FeGa2 intermetallic [P4/mmm]
functional: DFT (PBEsol)
remark: not the ground state; doubtful
theoretical electronic band gap: 0.00 eV

Zr6PdSn intermetallic [P3]
functional: HSEsol
theoretical electronic band gap: 0.00 eV

C7H5IO2 [P21], external pressure of 1.5 GPa
functional: HSE06+D3(BJ)
wavenumber of the lowest-lying optical phonon at the Brillouin zone centre (negative if imaginary): 33.15 1/cm

ordered Cs0.5Rb1.5S [P-4m2]
functional: TASK
theoretical min. direct gap: 4.670 eV

ZrNb2ReS8 (zirconium niobium rhenium sulfide) [P3m1], under +6.75% shear between [1-100] and [11-20]
functional: vdW-DF2
electronic DOS in a window of about ±0.4 eV centered on the Fermi energy: 0.560 states/eV per atom

In2Ga3N4Sb [R3m]
functional: SCAN
electronic DOS in a window of about ±0.2 eV centered on the Fermi energy: 0.109 states/eV per atom

Ge2H4O2SSe [Pc], at 1 GPa
functional: r2SCAN+D3(BJ)-ATM
CBM effective mass: 0.82 m_e

Cs3NbO4 (cesium niobium oxide) [Imm2]
functional: hybrid DFT (HSE06)
remark: doubtful
direction-averaged hole mass mh (harmonic mean): 5.171 m_e

Ba4Bi2S (barium bismuth sulfide) [I4/mmm]
functional: mBEEF
CBM effective mass: 0.14 m_e

Pb4P5N3 [R3]
functional: PET-OMat-S (machine-learned potential)
atomic volume: 22.4 Å3/atom

VSn2Se6 (vanadium tin selenide) [C2/m]
functional: MS-PBEl
remark: doubtful: it includes the strain energy of another functional's geometry
E_f: -0.38 eV per atom

L10 NiPt [P4/mmm]
functional: DFT (LDA)
remark: doubtful
atomic volume: 12.5 Å3/atom

Mg3La2LuN3O3 [C2/m]
functional: SevenNet-0 (machine-learned potential)
E_f: -1.97 eV per atom

ordered Ba0.25Sr0.75AuSn [C2/m]
functional: vdW-DF2
E_f: -0.74 eV per atom

Ta2Pt3S4Se6 [P3m1]
functional: r2SCAN+D3(BJ)
remark: doubtful: it includes the strain energy of another functional's geometry
E_f: -0.69 eV per atom

FeNi5 intermetallic [C2/m]
functional: MACE-MPA-0 (machine-learned potential)
E_f: -0.03 eV per atom

In2BPAs2 [Pm]
functional: PET-OMAD-S (machine-learned potential)
bulk modulus: 60 GPa

CH4N2Te [Pnma]
functional: G0W0+BSE
Eb (lowest direct exciton): 1.186 eV
energy of the first bright exciton: 3.930 eV
real part of the complex refractive index at 589 nm with excitonic effects: 1.904

H5NCl2 [Imm2]
functional: DD-RSH-CAM
theoretical electronic band gap: 9.14 eV

Al3PAs2 [I-4m2]
functional: DFT (PBEsol)
atomic volume: 22.1 Å3/atom

Ga4NPAs2 [P-4m2]
functional: DFT (r2SCAN)
bulk modulus: 93 GPa

Ag4HgGe2O7 [Cc]
functional: GW (G₀W₀@r2SCAN)
theoretical min. direct gap: 1.054 eV

Ba2Sc2O5 [P4/mmm], at 20 GPa
functional: hybrid DFT (HSE06)
single-crystal elastic constant C33: 231.4 GPa
single-crystal elastic constant C44: 68.09 GPa
Poisson's ratio from the Hill-averaged bulk and shear moduli: 0.344
isotropic aggregate VP: 6.890 km/s
transverse acoustic velocity vT in polycrystalline form: 3.362 km/s
elastic-constant Debye temperature TD: 469.9 K

PoSe2 [R-3m], ε = +3% along [1-100], all other strain components zero
functional: hybrid DFT (HSE06)
theoretical electronic band gap: 0.75 eV